Computed values

1. 4H-silicon carbide in P6_3mc, F–vacancy complex (F(C)–Vac(C)), one C(h) and one C(k) site, total magnetic moment 1 μB in charge state +2 and 0 μB in charge state +1, metastable configuration for charge +2: HSE (remark: it has rearranged away from the named sites; from an extrapolated curve; such barriers missed their lab check, and real ones can be far lower) classical barrier for hole capture at charge state +1 (configuration-coordinate diagram) 0.00 eV
2. amorphous InZnO_x (In/Zn = 1/5), Zn atom (bonded to 4 O; 3.51 Å from the defect) at interstitial H (charge +1; as a hydroxyl; nearest metals Zn at 2.3 Å, Zn at 2.4 Å, Zn at 2.5 Å, Zn at 2.5 Å and Zn at 2.8 Å): r²SCAN (remark: not checked against measurements; a learned potential made the glass; without the cell's charged background, about 0.2 eV higher per unit of positive charge; with the core hole its sign may differ) initial-state Zn 1s core-level binding energy shift relative to the Zn average in the defect-free film 0.34 eV, initial-state contribution to the Zn 1s binding energy shift, referenced to the same atom with no defect present 0.15 eV
3. gaseous SbH2(OtBu), name: (tert-butoxo)dihydridoantimony: ωB97M-V//ωB97X-D3(BJ) (remark: not checked against measurements; the ion is at best metastable) adiabatic IE 8.63 eV
4. Si-site Mg at the (011) twin boundary in NiSi (MnP structure type), area per solute atom of 0.66 nm²: r²SCAN (remark: not checked against measurements) energy change on moving the solute from a substitutional site in bulk NiSi to the most stable segregation site 0.09 eV
5. dangling bond of Ge3≡Ge• type near the Ge(001)/HfO2 interface, 0.7 Å into the Ge from interface 2, the lower (001) face of Ge against HfO2, total charge 0, reaction: Ge-H + H2O → Ge-OH + H2: r²SCAN (remark: one path at one site in one model; may include a change elsewhere in the stack; not checked against measurements) initial-state energy E_IS referenced to the isolated neutral passivated dangling bond and H2O(g) -0.36 eV, transition-state energy relative to the isolated neutral passivated site and gas-phase H2O 1.03 eV, final-state energy relative to the isolated neutral passivated site and gas-phase H2O -0.61 eV
6. PH on (110)-oriented tetragonal MoSi2 with a mixed Mo/Si terminating layer: optB88-vdW//rev-vdW-DF2 (remark: the same calculation in rev-vdW-DF2 missed its lab check) energy of formation from PH3(g) and H2(g) -1.15 eV
7. ZnO, K atom occupying a Zn lattice site, charge 0, spin 1/2, about Cs symmetry, nucleus: Zn with 4 O at 1.93 to 2.04 Å, 2.04 Å from the atom with the most spin, mean of 2 alike: HSE (remark: the isotropic part lacks core polarization) smallest-magnitude principal value of the ⁶⁷Zn hyperfine tensor -13.9 MHz, principal component of A(⁶⁷Zn) with the second-largest absolute value -15.8 MHz, principal component of A(⁶⁷Zn) with the largest absolute value -18.0 MHz
8. NbC in Fm-3m, Mn migration by the vacancy mechanism, on Nb's site, paired with a vacancy of Nb: optB86b-vdW on r²SCAN geometries Mn magnetic moment at the saddle point 1.73 μB
9. α-cristobalite SiO2(101) with 4.9 single silanols per nm², band of the bend of OH bonded to Si (mixed with the antisymmetric Si-O stretch of O bonded to two Si; the higher in wavenumber of 2 such; one mode per cell) at the reacting site after the step O-SiMe3* + SiH(NMe2)3 → O-SiH(NMe2)2* + SiMe3(NMe2) (earlier: SiMe3(NMe2) binds at O-H and loses NMe2 as HNMe2), 1.6 nm² cell: rev-vdW-DF2 (remark: not checked against measurements; the product may have lower forms) IR intensity per cell with the field normal to the surface 66 km/mol
10. diamond-cubic germanium in Fd-3m, vacancy–O complex (Vac(Ge)–O(i)), total magnetic moment 1 μB for q = -1 and 0 μB for q = -2: HSE total mass-weighted distortion ΔQ (-1/-2) 2.76 amu^½ Å, largest atom displacement on changing charge state, -1/-2 0.14 Å
11. B on Nb's site in amorphous NbN, mean over sites: r²SCAN (remark: not checked against measurements; a learned potential made the glass) site-substitution energy against elemental bulk B and Nb 2.35 eV
12. gaseous Mo(NtBu)(NMe2), name: (tert-butylimido)(dimethylamido)molybdenum: binary-encounter-Bethe (BEB) theory on G0W0 levels//ωB97X-D3(BJ) (remark: not checked against measurements) total electron-impact ionization cross section at 8 eV 0.213 Å², total electron-impact ionization cross section at 10 eV 1.31 Å², total electron-impact ionization cross section at 12 eV 2.83 Å², total electron-impact ionization cross section at 15 eV 6.09 Å², total electron-impact ionization cross section at 20 eV 12.6 Å², total electron-impact ionization cross section at 30 eV 21.5 Å²
13. amorphous In-Ga-Zn oxide (In:Ga:Zn = 1:3:6), O atom (bonded to 2 Ga and 1 Zn; 2.75 Å from the defect) at interstitial H (charge +1; as a hydroxyl; nearest metals Ga at 2.4 Å, Ga at 2.5 Å, Zn at 2.8 Å, In at 3.4 Å and Zn at 3.5 Å): LAK on r²SCAN geometries (remark: such values missed their lab check; a learned potential made the glass) C_Q(¹⁷O) 4.74 MHz
14. bare GaN(10-10) surface, C atom (in CH3; bonded to 3 H, and to Ga of the surface) of reacted AlMe2(OiPr) (split into C4H10AlO (on Ga and N) and CH3 (on Ga)), adsorption density 1.01 nm⁻²: HSE06 ΔSCF on r²SCAN+rVV10 geometries (remark: not checked against measurements; other products may be lower) shift in C 1s binding energy from that of C bonded to 3 H and Al in dimethylaluminum isopropoxide (DMAI) vapor -1.39 eV
15. initially clean Cu(111) with 4.6 F atoms added per nm², recoil ejection of Cu from the surface, out-of-plane outward kick to Cu, recoil energy 5.57 eV, surface bonds 9 Cu-Cu and 1 Cu-F, 1.45 Å below the highest atom, 0.66 nm² cell, T 0 K, one MD run: r²SCAN molecular dynamics (remark: may be off, as the trajectory didn't conserve energy well) height of the Cu atom above its initial position at 126.94 fs 3.50 Å, height of the Cu atom above its initial position at 162.9 fs 4.02 Å
16. zinc-blende gallium arsenide, As–S complex (As(Ga)–S(As)), ground-state configuration in each charge state: HSE V_rel (q = +1, E_F = VBM) 5.1 Å3, relaxation volume of the defect with charge +1, electron chemical potential at the CBM 23.8 Å3, gradient of formation energy against tensile biaxial strain, (001) plane, charge +1, p-type limit (E_F at VBM) -26 meV/%, minimum ∂E_form/∂ε over orientations, uniaxial tension along [110] with lateral relaxation, charge state +1, Fermi level at E_v -65 meV/%, maximum strain derivative of the defect formation energy over orientations, uniaxial tension along [110], charge state +1, Fermi level at the VBM 40 meV/%
17. reaction Ni(dmap)2* → Ni(dmap)* + dmap* on Al-terminated NiAl(100), dmap: 1-dimethylamino-2-propoxide: harmonic transition-state theory on optB88-vdW//rev-vdW-DF2 (remark: the same calculation in rev-vdW-DF2 missed its lab check on barriers; a bond is so stretched that an adsorbate may be little more than its pieces) 200 °C forward rate constant, log10(k/s⁻¹) 11.1, 300 °C forward rate constant, log10(k/s⁻¹) 11.4, 400 °C forward rate constant, log10(k/s⁻¹) 11.6
18. rutile germania in P4_2/mnm, W replacing Ge (W(Ge)), q = +1, S = 1/2, no electron-phonon scattering, defect density 1e20 cm⁻³, orientational average: PBEsol (partly with r²SCAN force constants) + T-matrix and Boltzmann transport (remark: the same calculation in r2SCAN missed its lab check on dopants that give free carriers; the defect's scattering is probably a little low; leaves out scattering by the defect's spin or reorientation) thermal conductivity (lattice part, 200 K) 52.8 W/mK, thermal conductivity (lattice part, 400 K) 25.7 W/mK, thermal conductivity (lattice part, 600 K) 17.1 W/mK
19. clean, distorted cubic TaN(100) surface, C atom (bonded to 3 H and N; one of 10 alike) of intact adsorbed Ta(NMe2)5, adsorption density 0.65 nm⁻²: PBEsol ΔSCF on r²SCAN+rVV10 geometries (remark: its lab check passed, but had no case like this; the thin slab distorts; the surface is metastable, as it has a lower form; partly dissociated, with a bond stretched by over 18%; the slab is probably too thin, so it may be 0.4 eV off) BE(C 1s) relative to the Fermi edge with single-line experimental calibration 285.91 eV
20. non-crystalline InGaZnO4 formed by cooling at 270 kelvin per picosecond, O vacancy holding one H (charge 0; as H on metal; the missing O was bonded to 2 In and 1 Zn; nearest metals In at 2.0 Å, Zn at 2.1 Å, In at 2.6 Å, Ga at 3.2 Å and Ga at 3.3 Å): LAK on r²SCAN geometries (remark: not checked against measurements; a learned potential made the glass; it may ionize in a larger cell; this form is never the stable one in HSE06) standard deviation of the complete electron paramagnetic resonance line shape from hyperfine coupling to indium, gallium and hydrogen nuclei 680.9 mT, standard deviation of the full EPR spectrum due to In, Ga and H hyperfine splittings excluding the largest-contributing nucleus 41.2 mT, spin PR (fraction of the ~170-atom supercell) 0.031
21. HF-induced Sn–O bond scission in SnF3-OSi(OH)3 (a cluster representing tin silicate) in water, microsolvated by 3 extra waters, 1 mol/L etchant, metal binds the entering ligand first: ωB97M-V/SMD//B3LYP-D4 (remark: this method missed its lab check; includes the metal's uptake of water; the metal may hold too few waters; forms with a further bridge, which can be much lower, were left out) relative electronic energy of the product complex (separated reactants set to zero) -194.9 kJ/mol
22. β-Ga2O3 in C2/m, Ca on Ga's site next to interstitial Ga, charge +2, on the Ga site with 4 O at 1.84 to 1.87 Å and the Ga site with 6 O at 1.94 to 2.07 Å, atom: O with 4 Ga at 1.88 to 2.22 Å and 1 Ca at 2.59 Å, 1.8 Å from the defect: HSE06 ΔSCF on r²SCAN geometries (remark: such values missed their lab check) O 1s core-level shift relative to the same site in the perfect crystal 1.32 eV, ΔE_B(O 1s) relative to the perfect-crystal O site average 1.42 eV
23. amorphous InGaZnO_x (In/Ga/Zn molar ratio 10/1/1), O atom (bonded to 4 In; 3.47 Å from the defect) at interstitial H (charge +1; as a hydroxyl; nearest metals In at 2.7 Å, In at 2.7 Å, In at 2.7 Å, In at 3.2 Å and In at 3.2 Å): LAK on r²SCAN geometries (remark: such values missed their lab check; a learned potential made the glass; the structure isn't a minimum in HSE06) C_Q(¹⁷O) 1.90 MHz
24. gaseous Nb(SH)2, name: bis(sulfanyl)niobium: G0W0@ωB97X-D3(BJ)//ωB97X-D3(BJ) (remark: not checked against measurements) E_B of occupied level 7 (numbered from the HOMO, degenerate levels grouped) 10.4 eV, E_B of occupied level 8 (numbered from the HOMO, degenerate levels grouped) 11.4 eV, E_B of occupied level 9 (numbered from the HOMO, degenerate levels grouped) 11.7 eV, E_B of occupied level 10 (numbered from the HOMO, degenerate levels grouped) 13.9 eV, E_B of occupied level 11 (numbered from the HOMO, degenerate levels grouped) 21.9 eV, E_B of occupied level 12 (numbered from the HOMO, degenerate levels grouped) 39.1 eV
25. interstitial nitrogen just below the Al/Ir-terminated (110) surface of IrAl, least tightly bound of 3 adsorbed N per cell (5.9 per nm²), incorporated at its most favorable site up to 2.15 Å into the slab, with the others kept on the surface: rev-vdW-DF2 (remark: the layer reconstructs the surface, and other reconstructions may be lower) frozen-host frequency of the lowest-lying of the three vibrational modes of the nitrogen atom 366 cm⁻¹, N vibrational frequency (second highest of three modes, frozen lattice) 412 cm⁻¹, highest of the three vibrational frequencies of N (host atoms fixed) 588 cm⁻¹
26. 6-fold site of α-AlF3(01-12), ligand transfer F* + Al(C2H5)3 → C2H5* + AlF(C2H5)2, which hands C2H5 to a top Al atom (originally bonded to 6 F), 1.92 nm² surface cell: ωB97M-V//r²SCAN+rVV10 (remark: r2SCAN+rVV10 missed its lab check on barriers; a higher saddle may lie on the way; a lower path may exist) activation energy from the adsorbed state 1.29 eV, TS energy relative to separated reactants -0.63 eV, energy barrier of the back reaction from the adsorbed products 0.87 eV
27. zinc-blende SiGe in F-43m, Zn replacing Si (Zn(Si)), ordered-alloy cell, N↑ − N↓ equivalent to 1 μB with defect charge -1 and 0 μB with defect charge -2: HISS total mass-weighted distortion ΔQ (-1/-2) 1.82 amu^½ Å, largest atom displacement on changing charge state, -1/-2 0.10 Å
28. Sr,W-codoped polar orthorhombic Hf0.5Zr0.5O2 (Pca2₁) with 6.25% Sr and 6.25% W on the cation sites, zero pressure, single Hf14Zr14Sr2W2O64 SQS realization, uniform (no nucleation or domain walls) switching through the tetragonal phase: LDA (remark: not checked against measurements) switching barrier E_b 27.9 meV per formula unit, ΔE between final and initial polarization states, E_final − E_initial, with dopants kept on their original sites -12.2 meV per formula unit, spontaneous polarisation along c, taken as half the switched charge 54.1 μC cm⁻²
29. the reaction Si3H8* → SiH3SiHSiH3* + H* on Si-terminated NiSi2(111) precovered with 15.6 Ni per nm², 1.15 nm² cell: harmonic transition-state theory on rev-vdW-DF2 (remark: this method missed its lab check on clean surfaces' barriers; the surface itself rearranges; an adsorbate has partly split; an adsorbed state may be short-lived; the barrier may be far too high, as the path may not begin at the reactant's lowest pose) log10 of the reverse rate coefficient in s⁻¹ per surface site at 300 °C, for unit coverages of the reacting species 13.1
30. cubic yttria in Ia-3, N–N complex (N(O)–N(O)), charge +2, C2 symmetry, local vibrational mode: the only one, mainly a stretch of N-N: r²SCAN (remark: its lab check passed, but had no case like this) harmonic wavenumber ν̃ 1438 cm⁻¹, harmonic vibrational wavenumber after double ¹⁴N → ¹⁵N substitution of the defect's two N atoms 1390 cm⁻¹
31. reaction Hf(CH3O)(MeCp)2(CH3)(NH2)* → Hf(CH3O)(MeCp)2(CH3)(NH)* + H* on Hf/N-terminated HfN(100): rev-vdW-DF2 (remark: this method puts whole depositions too far uphill) surface reaction energy ΔE, each adsorbate in its own cell -0.07 eV
32. γ-InSe (R3m) with Sn on 2% of the In sites (3.4×10²⁰ cm⁻³), bulk layered crystal, periodic array of neutral dopants, site beside 3 Se and 1 In (in its layer's upper half, along z), at the undoped r2SCAN+rVV10 lattice, site symmetry m, no spin-orbit coupling: LAK on r²SCAN+rVV10 geometries (remark: not checked against measurements; another form is close in energy, and other methods may prefer it) VBM shift upon doping, with host-core alignment -0.012 eV, remaining spectral weight at the top of the valence band 99 %, Sn contribution to the valence band maximum 0.4 %, minority-spin VBM minus majority-spin VBM 0.007 eV